With r²SCAN, we obtain for hexagonal SiGe [P6_3/mmc, #194] a DOS within ~0.2 eV of E_F of 0.341 states/eV per atom, an average Fermi velocity of 11.58 10⁵ m/s, an arithmetic mean of the Voigt and Reuss shear moduli of 33.18 GPa, an E_Hill of 87.58 GPa, a relative total energy (Cm phase taken as zero) of 463.0 meV per atom and a polycrystalline Poisson's ratio ν (Hill average) of 0.320.

Calculations on orthorhombic WCrGe2Si2 [Amm2, #38] (-1% biaxial strain in the (100) plane) with r²SCAN (remark: doubtful) yield a DOS within ~0.2 eV of E_F of 0.096 states/eV per atom.

Calculations on Ru3HgC [Pm-3m] (-3% uniaxial strain along [110], other dimensions held) with GGA-PBEsol yield a DOS within ~0.2 eV of E_F of 1.283 states/eV per atom, a strain energy E_s of 17.58 meV per atom and a uniaxial normal stress (compression negative) of -14.90 GPa.

Calculations on TaNbMo2 [C2/m] with r²SCAN yield a DOS within ~0.2 eV of E_F of 0.635 states/eV per atom and an average Fermi velocity of 6.928 10⁵ m/s.

Calculations on tetragonal Co-Cu compound Co3Cu [I4/mmm, #139] (+1.6% biaxial strain in the (110) plane) with GGA-PBEsol yield a DOS within ~0.2 eV of E_F of 1.270 states/eV per atom, an average Fermi velocity of 2.495 10⁵ m/s, a spin polarisation near the Fermi level of -74.77 %, a largest single-site spin moment (m_max) of 1.721 Bohr magnetons and a direction-averaged in-plane stress σ_ip (positive for tension) of 5.913 GPa.

With GGA-PBEsol, we obtain for HfVO4 [P4/mmm] (on the lattice of HfZrO4) a DOS within ~0.2 eV of E_F of 0.480 states/eV per atom, a spin polarisation near the Fermi level of 99.98 % and a largest single-site spin moment (m_max) of 1.127 Bohr magnetons.

With GGA-PBE, we obtain for Pb2GeSi [C2/m] a DOS within ~0.2 eV of E_F of 0.406 states/eV per atom.

Calculations on trigonal InBiNF [P3m1, #156] (on the lattice of AuBiNF) with PBEsol+D3(BJ) yield a DOS within ~0.2 eV of E_F of 0.184 states/eV per atom and an average Fermi velocity of 9.985 10⁵ m/s.

With GGA-PBEsol, we obtain for hexagonal Ti6BSi2 [P-62m, #189] (+1% biaxial strain in the (0001) plane) a DOS within ~0.2 eV of E_F of 0.648 states/eV per atom.

With GGA-PBEsol, we obtain for δ′-LiAl3 [Pm-3m] a DOS within ~0.2 eV of E_F of 0.315 states/eV per atom and an average Fermi velocity of 11.95 10⁵ m/s.

With r2SCAN+SOC, we obtain for monoclinic tantalum bromide (Ta2Br) [C2/m, #12] (on the lattice of Ta2Cl) a DOS within ~0.2 eV of E_F of 0.665 states/eV per atom and an average Fermi velocity of 4.027 10⁵ m/s.

Calculations on tetragonal Mg-Sc-Ga compound MgSc2Ga2 [P4/mbm, #127] (+0.5% biaxial strain in the (001) plane) with r²SCAN yield a DOS within ~0.2 eV of E_F of 0.632 states/eV per atom.

Calculations on cubic Th-Y compound ThY [Pm-3m, #221] with GGA-PBEsol yield a DOS within ~0.2 eV of E_F of 1.564 states/eV per atom and an average Fermi velocity of 3.502 10⁵ m/s.

Calculations on orthorhombic palladium nickel silicide (PdNiSi2) [Pmn2_1, #31] (-4.5% uniaxial strain along [010], other dimensions held) with GGA-PBE yield a DOS within ~0.2 eV of E_F of 0.271 states/eV per atom and a uniaxial normal stress (compression negative) of -13.76 GPa.

With GGA-PBEsol, we obtain for tetragonal strontium niobium tin oxide (Sr2NbSnO6) [P4/mmm, #123] a DOS within ~0.2 eV of E_F of 0.323 states/eV per atom, an arithmetic mean of the Voigt and Reuss shear moduli of 81.93 GPa, an E_Hill of 201.6 GPa, a c11 of 278.9 GPa, a c12 of 33.89 GPa and a c13 of 54.59 GPa.

With GGA-PBE, we obtain for orthorhombic titanium tungsten oxide (TiWO5) [Amm2, #38] (-1.2% biaxial strain in the (001) plane) (remark: doubtful) a DOS within ~0.2 eV of E_F of 0.083 states/eV per atom.